Computed values

When a two-dimensional structure of ordered SnS₀.₅Se₀.₅ (space group Pmc2₁) (2-layer stack) is calculated with LDA (remark: doubtful), the E_vac − E_CBM is 3.71 eV.

When a thin film exposing the (112̄0) face of lithium gallium selenide (ca. 8 Å thick, in the ordered crystal's own setting) is calculated with r2SCAN+D4, the E_vac − E_CBM is 4.32 eV.

We ran PBE on a (101̄1) slab of Zn₂CaSb₂ (space group P3̄m1) (3.5 Å slab) and found that its E_vac − E_CBM is 3.58 eV.

When a two-dimensional structure of ordered AlSe₀.₅S₀.₅ (space group R3m) (thickness 1 layer) is calculated with PBE+D3(BJ), the E_vac − E_CBM is 3.94 eV.

When a (0001) slab of Cu₃InO₂ (space group R3̄m) (6.5 Å slab) is calculated with PBE, the E_vac − E_CBM is 3.73 eV.

When a (112̄0) slab of Al₃NPAs (space group P3m1) (5.5 Å slab) is calculated with PBEsol, the E_vac − E_CBM is 4.66 eV.

We ran PBEsol on a (001) slab of ordered Zr₀.₅Ti₀.₅O₂ (space group C2/m) (6.5 Å slab) and found that its E_vac − E_CBM is 4.81 eV.

When a (010) slab of GaBO₂S (space group Ima2) (18.0 Å slab) is calculated with HSE06@PBE, the E_vac − E_CBM is 4.72 eV.

When a two-dimensional structure of Ge₂Al₂S₅ (space group P3̄m1) (thickness 1 layer) is calculated with LDA, the E_vac − E_CBM is 5.49 eV.

We ran PW91 on the (11-20) surface of Cd2ZnTe3 (space group P3m1) (9.0 Å film) and found that its E_vac − E_CBM is 3.62 eV.

When the (001) surface of GeSi2N4 (space group P21/m) (13.6 Å film) is calculated with PBEsol+D3(BJ), the E_vac − E_CBM is 4.16 eV.

We ran PBEsol on a thin film exposing the (110) face of cesium iodide (thickness of about 10 Å, with substitution of the outermost Cs by Tl) and found that its E_vac − E_CBM is 3.89 eV.

When the (010) surface of PbHfS3 (space group Pnma) (3.8 Å film) is calculated with PBE, the E_vac − E_CBM is 4.10 eV.

When a (112̄0) slab of delafossite silver indium oxide (space group R3̄m) (8.2 Å slab) is calculated with optB88-vdW, the E_vac − E_CBM is 4.74 eV.

When a (0001) slab of β-tin nitride (6.9 Å slab) is calculated with r2SCAN, the E_vac − E_CBM is 5.56 eV.

Experimentally, Ta2O5 (phase not stated) has an electron affinity of 3.3 eV. We ran r2SCAN on the (010) surface of Ta2O5 (space group Cmmm) (6.6 Å film) and found that its E_vac − E_CBM is 3.50 eV.

When the (110) surface of Ba2S3 (space group I41md) (6.5 Å film) is calculated with PBEsol, the E_vac − E_CBM is 2.36 eV.

When a two-dimensional structure of W₃SeS₅ is calculated with r2SCAN (remark: doubtful), the E_vac − E_CBM is 3.59 eV.

When a (112̄0) slab of GeSi₃C₃Sn (space group P3m1) (8.3 Å slab) is calculated with r2SCAN, the E_vac − E_CBM is 4.26 eV.

When the (100) surface of ZrSiSe (space group P4/nmm) (7.2 Å film) is calculated with PBEsol, the E_vac − E_CBM is 4.60 eV.

When a (112̄0) slab of delafossite CuLaO₂ (space group R3̄m) (3.9 Å slab) is calculated with PBE, the E_vac − E_CBM is 1.83 eV.

We ran r2SCAN on a (100) slab of ordered Ga₀.₈Al₀.₂P (space group I4̄m2) (7.7 Å slab) and found that its E_vac − E_CBM is 4.19 eV.

We ran HSE06 on a two-dimensional structure of zirconium diselenide and found that its E_vac − E_CBM is 4.96 eV.

When a (100) slab of ordered Hf₀.₅Zr₀.₅O₂ (space group P2₁) (5.1 Å slab) is calculated with WC, the E_vac − E_CBM is 3.79 eV.